Q: What does LAK on r2SCAN geometries give for 3C-SiC (F-43m) with Zn on 3.12% of the C sites (1.5×10²¹ cm⁻³) (periodic array of neutral dopants, at the undoped r2SCAN lattice, no spin-orbit coupling) (remark: not checked against measurements)?
A: The conduction-band shift ΔEc relative to the undoped crystal, aligned at the host cores is 0.067 eV, the Bloch character retained by the conduction band edge is 95 %, the Zn contribution to the conduction band minimum is 3.6 % and the exchange splitting of the conduction band minimum (minority minus majority spin) is 0.042 eV.

Q: What does HSE06 on r2SCAN geometries give for Fd-3m diamond containing 1.4×10²¹ cm⁻³ of substitutional Ga (0.781% of all C sites) (periodic array of neutral dopants, at the undoped r2SCAN lattice, no spin-orbit coupling) (remark: not checked against measurements; its carriers are neither clearly free nor bound)?
A: The conduction-band shift ΔEc relative to the undoped crystal, aligned at the host cores is 0.041 eV, the Bloch character retained by the conduction band edge is 97 % and the Ga contribution to the conduction band minimum is 1.7 %.